Q: What does PBEsol give for Rb3KZn2Pb2 (space group Pm) (-2.25% biaxial strain in the (001) plane)?
A: The volume is 38 Å³ per atom.

Task: estimate the PBEsol result for Ga₄B₃As₇ (space group R3m) (-1% biaxial strain in the (0001) plane).
Answer: volume 18 Å³ per atom

Task: estimate the r²SCAN+D3(BJ) result for As₄Te₅ (space group P2₁/m).
Answer: volume 33 Å³ per atom

Task: estimate the SevenNet-0+D3(BJ) (machine-learned potential) result for CdSnO3 (space group R-3c) (+1% biaxial strain in the (0001) plane).
Answer: volume 13 Å³ per atom